At the HSE06 level, Hf1 N3 Ta1 Ti1 in I4mm, no. 107 shows a density of electronic states g(E) within roughly 0.2 eV on either side of the Fermi level of 0.292 states/eV per atom.

According to PBEsol, Hg2 Mg1 Se5 Zn2 in I-4m2, no. 119 has a bulk modulus K of 55 GPa.

According to LDA, Mg5 Sr1 in P6/mmm, no. 191 (remark: without LO-TO splitting) has a highest phonon wavenumber at q = 0 (without LO–TO splitting) of 315 cm⁻¹.

According to SCAN+rVV10, MgCd2S3 in Immm has a calculated direct gap Eg,dir of 1.155 eV.